DFT results

optB88-vdW gives Pt$_8$Sn(110) (I4/mmm, no. 139) (11.8 Å thick film) a workfunction of 5.80 eV.

rev-vdW-DF2 predicts that the (100) surface of WRh8 (I4/mmm) (8.1 Å film) has a workfunction of 4.37 eV.

DFT (PBEsol) gives the (11-20) surface of MgRh4Zn3 (R-3m) (10.6 Å film) a workfunction of 4.75 eV.

optB88-vdW gives MoTa$_3$W$_2$(100) (P2/m, no. 10) (11.2 Å thick film) a workfunction of 4.13 eV.

DFT-LDA predicts that the (110) surface of Mg4ScRh5 (P4/mmm) (4.4 Å film) has a workfunction of 3.61 eV.

DFT (r2SCAN) predicts that CsMo$_3$S$_3$(0001) (P6$_3$/m, no. 176) (6.6 Å thick film) has a workfunction of 3.93 eV.

hybrid DFT (HSE06) predicts that a (100) film of BaIn3Bi (about 7 Å thick) has a workfunction of 3.57 eV.

HISS predicts that Al$_4$CoNiRu$_2$(100) (I4/mmm, no. 139) (8.3 Å thick film) has a workfunction of 4.85 eV.

DFT (PBEsol) gives Al$_3$CoRu$_2$(100) (P4/nmm, no. 129) (8.3 Å thick film) a workfunction of 4.81 eV.

DFT (PBEsol) predicts that FeMnSnTa(110) (F$\bar{4}$3m, no. 216) (8.6 Å thick film) (remark: doubtful) has a workfunction of 4.59 eV.

hybrid DFT (HSE06) predicts that a (001) thin film of SY (≈11-Å-thick layer) (remark: doubtful: this k-mesh is coarse for a metal) has a workfunction of 2.08 eV.

DFT (PBEsol) predicts that GaMn$_2$Mo(110) (Fm$\bar{3}$m, no. 225) (8.2 Å thick film) has a workfunction of 4.83 eV.

TM predicts that the (10-11) surface of Sn4Bi2P (R-3m) (7.4 Å film) has a workfunction of 4.07 eV.

DFT (r2SCAN) gives ReSeTe(001) (F$\bar{4}$3m, no. 216) (10.2 Å thick film) a workfunction of 4.64 eV.

hybrid DFT (HSE06) gives CoPt$_3$(110) (Pmmm, no. 47) (6.6 Å thick film) a workfunction of 5.30 eV.

DFT (PBEsol) gives the (100) surface of Y4CS3 (I4/mmm) (5.4 Å film) a workfunction of 2.68 eV.

DFT (PBEsol) gives AgCoCu$_5$(11$\bar{2}$0) (R3m, no. 160) (3.9 Å thick film) a workfunction of 4.50 eV.

hybrid DFT (HSE06) gives Ni$_2$SnU$_2$(100) (P4/mbm, no. 127) (6.7 Å thick film) a workfunction of 3.37 eV.

DFT (r2SCAN) gives PtSc$_3$Si$_2$Zn$_3$(10$\bar{1}$0) (P$\bar{6}$2m, no. 189) (16.9 Å thick film) a workfunction of 3.35 eV.

hybrid DFT (HSE06) predicts that the (11-20) surface of AgInSn (R3m) (6.7 Å film) (remark: doubtful) has a workfunction of 4.07 eV.

DFT (PBEsol) predicts that the (010) surface of BaIr2Sn2 (Fddd) (11.5 Å film) has a workfunction of 3.84 eV.

DFT (r2SCAN) predicts that a (10$\bar{1}$0) thin film of Ga$_2$VZr$_6$ (around 13 Å in thickness, indices relative to the ordered structure's axes) has a workfunction of 3.60 eV.

SG4 predicts that the (110) surface of SrAg2Al2 (P4/nmm) (8.8 Å film) has a workfunction of 3.61 eV.

hybrid DFT (HSE06) predicts that CoGe$_4$Pt$_2$(010) (C2/m, no. 12) (8.3 Å thick film) has a workfunction of 4.50 eV.

DFT (PBEsol) predicts that Mo$_4$Nb(100) (I4/m, no. 87) (10.6 Å thick film) has a workfunction of 4.26 eV.

rMS-RPBEl predicts that ordered Mg$_{2.5}$Zn$_{0.5}$Ga$_2$(110) (P4/mmm, no. 123) (9.3 Å thick film) (remark: doubtful: the cells may differ in a second way, such as a distortion that only some of them made, so their differences needn't come from the stated change) has a workfunction of 3.76 eV.

DFT (r2SCAN) predicts that HgIn$_4$Te$_3$(110) (P2/c, no. 13) (11.1 Å thick film) has a workfunction of 4.50 eV.

BEEF-vdW predicts that Co$_5$CuGa$_4$(110) (P4/mmm, no. 123) (8.0 Å thick film) (remark: doubtful) has a workfunction of 4.87 eV.

HSE03 gives the (010) surface of Ni3Te2Se4 (C2/m) (3.7 Å film) a workfunction of 5.00 eV.

DFT (PBEsol) gives GaPt$_3$Sc$_4$(11$\bar{2}$0) (R$\bar{3}$m, no. 166) (4.6 Å thick film) a workfunction of 3.61 eV.

DFT (r2SCAN) predicts that Heusler PbPd$_2$Sc(110) (4.7 Å thick film) has a workfunction of 3.85 eV.

DFT (PBEsol) predicts that Al$_6$Cu$_5$Rh(010) (Cmmm, no. 65) (12.6 Å thick film) has a workfunction of 4.68 eV.